Q: What does RPBE give for N-decorated Σ11 (113)[1-10] STGB of FCC Ir (boundary loaded with 1.17 solute atoms per nm²) (remark: the same calculation in r2SCAN missed its lab check)?
A: The segregation energy at the most stable site, relative to the most stable site in bulk Ir (negative = bound) is -0.43 eV.